Computed values

compound	space group	system	functional	remark	highest-frequency Γ mode without LO–TO splitting [cm-1]
Mo2ZrN	Cmmm	same cell size and shape as Hf2ZrN	r²SCAN	without LO-TO splitting	410